DFT results

Compound	Symmetry	Theory	Lattice constant b [Å]	Density [g/cm³]	Mean distance to the nearest neighbour [Å]
N$_{3}$Cl	Cmc2$_{1}$	r²SCAN+D3(BJ)	11.61	1.896	1.315